rhombohedral ZnCrF6 (zinc chromium fluoride) (R-3); r2SCAN+U shifted to the HSE06 gap; direct-transition absorption onset at α = 1 × 10⁴ cm⁻¹: 3.23 eV; computed onset energy in excess of the band gap Eg: 0.14 eV; direct-transition absorption onset at α = 10 × 10⁴ cm⁻¹: 4.99 eV; linear absorption coefficient (direct transitions, 589 nm): 0.00 per μm; photovoltaic efficiency limit of a 0.5 μm film from direct optical transitions: 1.8 %
monoclinic SmSbO4 (P21/c); r2SCAN shifted to the HSE06 gap (remark: 4f levels left out); direct-transition absorption onset at α = 1 × 10⁴ cm⁻¹: 4.48 eV; computed onset energy in excess of the band gap Eg: 0.23 eV; direct-transition absorption onset at α = 10 × 10⁴ cm⁻¹: 5.26 eV; linear absorption coefficient (direct transitions, 589 nm): 0.00 per μm; photovoltaic efficiency limit of a 0.5 μm film from direct optical transitions: 0.0 %
triclinic K2CdSbS4H (P-1); r2SCAN+rVV10 shifted to the HSE06 gap; direct-transition absorption onset at α = 1 × 10⁴ cm⁻¹: 3.74 eV; computed onset energy in excess of the band gap Eg: 0.12 eV; direct-transition absorption onset at α = 10 × 10⁴ cm⁻¹: 3.91 eV; linear absorption coefficient (direct transitions, 589 nm): 0.00 per μm; photovoltaic efficiency limit of a 0.5 μm film from direct optical transitions: 0.5 %
rhombohedral PdSnF6 (palladium tin fluoride) (R-3); r2SCAN shifted to the HSE06 gap; direct-transition absorption onset at α = 1 × 10⁴ cm⁻¹: 4.25 eV; computed onset energy in excess of the band gap Eg: 0.05 eV; direct-transition absorption onset at α = 10 × 10⁴ cm⁻¹: 4.44 eV; linear absorption coefficient (direct transitions, 589 nm): 0.00 per μm; photovoltaic efficiency limit of a 0.5 μm film from direct optical transitions: 0.0 %
monoclinic RaGdF5 (radium gadolinium fluoride) (C2/c); r2SCAN shifted to the HSE06 gap; direct-transition absorption onset at α = 1 × 10⁴ cm⁻¹: 9.00 eV; computed onset energy in excess of the band gap Eg: 0.07 eV; direct-transition absorption onset at α = 10 × 10⁴ cm⁻¹: 9.20 eV; linear absorption coefficient (direct transitions, 589 nm): 0.00 per μm; photovoltaic efficiency limit of a 0.5 μm film from direct optical transitions: 0.0 %
triclinic Pb4Zr2Ta2O13 (lead zirconium tantalum oxide) (P1); r2SCAN shifted to the HSE06 gap; direct-transition absorption onset at α = 1 × 10⁴ cm⁻¹: 3.58 eV; computed onset energy in excess of the band gap Eg: 0.74 eV; direct-transition absorption onset at α = 10 × 10⁴ cm⁻¹: 4.15 eV; linear absorption coefficient (direct transitions, 589 nm): 0.00 per μm; photovoltaic efficiency limit of a 0.5 μm film from direct optical transitions: 0.8 %
KPbBiBr6 (P-31c); r2SCAN shifted to the HSE06 gap+SOC; direct-transition absorption onset at α = 1 × 10⁴ cm⁻¹: 3.00 eV; computed onset energy in excess of the band gap Eg: 0.11 eV; direct-transition absorption onset at α = 10 × 10⁴ cm⁻¹: 3.23 eV; linear absorption coefficient (direct transitions, 589 nm): 0.00 per μm; photovoltaic efficiency limit of a 0.5 μm film from direct optical transitions: 4.7 %
Rb2Ag2ZrSeS3 (P1); r2SCAN+rVV10 shifted to the HSE06 gap; direct-transition absorption onset at α = 1 × 10⁴ cm⁻¹: 3.33 eV; computed onset energy in excess of the band gap Eg: 0.48 eV; direct-transition absorption onset at α = 10 × 10⁴ cm⁻¹: 3.71 eV; linear absorption coefficient (direct transitions, 589 nm): 0.00 per μm; photovoltaic efficiency limit of a 0.5 μm film from direct optical transitions: 1.7 %
rhombohedral Mn3K2Br2Cl6 (R-3m); r2SCAN+U+rVV10 shifted to the HSE06 gap; direct-transition absorption onset at α = 1 × 10⁴ cm⁻¹: 5.56 eV; computed onset energy in excess of the band gap Eg: 0.79 eV; direct-transition absorption onset at α = 10 × 10⁴ cm⁻¹: 6.17 eV; linear absorption coefficient (direct transitions, 589 nm): 0.00 per μm; photovoltaic efficiency limit of a 0.5 μm film from direct optical transitions: 0.0 %
orthorhombic CuPF7 (Imma); r2SCAN shifted to the HSE06 gap; direct-transition absorption onset at α = 1 × 10⁴ cm⁻¹: 5.83 eV; computed onset energy in excess of the band gap Eg: 0.76 eV; direct-transition absorption onset at α = 10 × 10⁴ cm⁻¹: 6.44 eV; linear absorption coefficient (direct transitions, 589 nm): 0.00 per μm; photovoltaic efficiency limit of a 0.5 μm film from direct optical transitions: 0.0 %
triclinic C2H8ClN5O (P-1); r2SCAN+rVV10 shifted to the HSE06 gap; direct-transition absorption onset at α = 1 × 10⁴ cm⁻¹: 5.85 eV; computed onset energy in excess of the band gap Eg: 0.10 eV; direct-transition absorption onset at α = 10 × 10⁴ cm⁻¹: 5.86 eV; linear absorption coefficient (direct transitions, 589 nm): 0.00 per μm; photovoltaic efficiency limit of a 0.5 μm film from direct optical transitions: 0.0 %
LiNO3 (R-3c); r2SCAN shifted to the HSE06 gap; direct-transition absorption onset at α = 1 × 10⁴ cm⁻¹: 5.73 eV; computed onset energy in excess of the band gap Eg: 0.54 eV; direct-transition absorption onset at α = 10 × 10⁴ cm⁻¹: 6.21 eV; linear absorption coefficient (direct transitions, 589 nm): 0.00 per μm; photovoltaic efficiency limit of a 0.5 μm film from direct optical transitions: 0.0 %
KSm(SO4)2 (P-1); r2SCAN shifted to the HSE06 gap (remark: 4f levels left out); direct-transition absorption onset at α = 1 × 10⁴ cm⁻¹: 7.68 eV; computed onset energy in excess of the band gap Eg: 0.18 eV; direct-transition absorption onset at α = 10 × 10⁴ cm⁻¹: 7.81 eV; linear absorption coefficient (direct transitions, 589 nm): 0.00 per μm; photovoltaic efficiency limit of a 0.5 μm film from direct optical transitions: 0.0 %
MgVO3 (Cmcm); r2SCAN+U shifted to the HSE06 gap; direct-transition absorption onset at α = 1 × 10⁴ cm⁻¹: 4.35 eV; computed onset energy in excess of the band gap Eg: 0.14 eV; direct-transition absorption onset at α = 10 × 10⁴ cm⁻¹: 4.53 eV; linear absorption coefficient (direct transitions, 589 nm): 0.00 per μm; photovoltaic efficiency limit of a 0.5 μm film from direct optical transitions: 0.0 %
rhombohedral ordered In0.5Al0.5F3 (R-3); r2SCAN shifted to the HSE06 gap; direct-transition absorption onset at α = 1 × 10⁴ cm⁻¹: 8.09 eV; computed onset energy in excess of the band gap Eg: 0.35 eV; direct-transition absorption onset at α = 10 × 10⁴ cm⁻¹: 8.44 eV; linear absorption coefficient (direct transitions, 589 nm): 0.00 per μm; photovoltaic efficiency limit of a 0.5 μm film from direct optical transitions: 0.0 %
trigonal MnPd2O6 (manganese palladium oxide) (P-31m); r2SCAN+rVV10 shifted to the HSE06 gap; direct-transition absorption onset at α = 1 × 10⁴ cm⁻¹: 3.10 eV; computed onset energy in excess of the band gap Eg: 0.51 eV; direct-transition absorption onset at α = 10 × 10⁴ cm⁻¹: 3.36 eV; linear absorption coefficient (direct transitions, 589 nm): 0.00 per μm; photovoltaic efficiency limit of a 0.5 μm film from direct optical transitions: 2.8 %